Calculated properties

When Si/Sn co-substituted ZrO₂ (monoclinic, P21/c) with cation fractions of 3.12% and 3.12%, respectively (stress-free, one quasi-random Zr30SiSnO64 cell) is calculated with r²SCAN (remark: not checked against measurements), the energy referenced to the polar Pca21 structure is -47.3 meV per formula unit.
We ran r2SCAN+rVV10 on Mg/W co-doped tetragonal ZrO₂ (P42/nmc) with 6.25% Mg and 6.25% W on the cation sites (stress-free, one quasi-random Zr28Mg2W2O64 cell) (remark: this method missed its lab check; the tetragonal cell is distorted, and is tetragonal only on average) and found that its energy referenced to the polar Pca21 structure is 8.4 meV per formula unit.
We ran GGA-PBEsol on tetragonal (P42/nmc) HfO2 with Y on 6.25% of the cation sites and P on 6.25% of the cation sites (stress-free, one quasi-random Hf28Y2P2O64 cell) (remark: the same calculation in r2SCAN+rVV10 missed its lab check; the tetragonal cell is distorted, and is tetragonal only on average) and found that its energy referenced to the polar Pca21 structure is -86.6 meV per formula unit.
When (V, N)-codoped ZrO₂ in the antipolar Pbca structure (12.5% cation and 6.25% anion substitution, respectively) (stress-free, one quasi-random Zr28V4O60N4 cell) is calculated with LDA (remark: not checked against measurements; the polar phase is strongly distorted; a more distorted form of the stress-free polar phase is lower), the energy referenced to the polar Pca21 structure is 11.5 meV per formula unit.
We ran GGA-PBEsol on HfO₂ (Pbcn, SG 60) with thulium at 6.25% of cation sites, charge neutrality being kept by oxygen vacancies at 1.56% of oxygen sites (stress-free, one quasi-random Hf30Tm2O63 cell) (remark: not checked against measurements) and found that its energy referenced to the polar Pca21 structure is 86.8 meV per formula unit.
When the antipolar Pbca phase of ZrO₂ with Sr and W substituted on 3.12% and 3.12% of the cation sites, respectively (stress-free, one quasi-random Zr30SrWO64 cell) is calculated with GGA-PBEsol (remark: not checked against measurements), the energy referenced to the polar Pca21 structure is -13.1 meV per formula unit.
When baddeleyite-type (P21/c) ZrO₂ with Sr substituting 3.12% of the cations, dopant-compensating vacancies on 1.56% of the O sites and additional uncompensated vacancies on 3.12% of the O sites (stress-free, one quasi-random Zr31SrO61 cell) is calculated with GGA-PBEsol (remark: not checked against measurements), the energy referenced to the polar Pca21 structure is -31.5 meV per formula unit.
When the antipolar Pbca phase of ZrO₂ with Ba and Nb substituted on 3.12% and 6.25% of the cation sites, respectively (stress-free, one quasi-random Zr29Nb2BaO64 cell) is calculated with HSE06 on r2SCAN+rVV10 geometries (remark: not checked against measurements), the energy referenced to the polar Pca21 structure is -7.9 meV per formula unit.
When monoclinic (P21/c) HfO2 with Mg on 3.12% of the cation sites and Nb on 6.25% of the cation sites (stress-free, one quasi-random Hf29Nb2MgO64 cell) is calculated with HSE06 on r2SCAN+rVV10 geometries (remark: not checked against measurements), the energy referenced to the polar Pca21 structure is -67.3 meV per formula unit.
When antipolar orthorhombic (Pbca) HfO2 with Y on 3.12% of the cation sites and V on 3.12% of the cation sites (stress-free, one quasi-random Hf30YVO64 cell) is calculated with HSE06 on r2SCAN+rVV10 geometries (remark: not checked against measurements), the energy referenced to the polar Pca21 structure is -2.2 meV per formula unit.
When non-polar orthorhombic (Pbcn) HfO2 with La on 3.12% of the cation sites and H on 1.56% of the anion sites (stress-free, one quasi-random Hf31LaO63H cell) is calculated with LDA (remark: not checked against measurements), the energy referenced to the polar Pca21 structure is 122.4 meV per formula unit.
When the antipolar Pbca phase of ZrO₂ with Mg and W substituted on 3.12% and 3.12% of the cation sites, respectively (stress-free, one quasi-random Zr30MgWO64 cell) is calculated with GGA-PBEsol (remark: not checked against measurements), the energy referenced to the polar Pca21 structure is -11.2 meV per formula unit.